Calculated properties

DFT-r2SCAN run on LaRh3B [Pm-3m], at 4 GPa finished: compression modulus = 195 GPa
MACE-MPA-0 (machine-learned potential) run on ZnO [R-3m], on the lattice of NiO finished: compression modulus = 240 GPa; vs expt.: unstrained ZnO (P63mc): bulk modulus = 143.6 GPa (ultrasonics)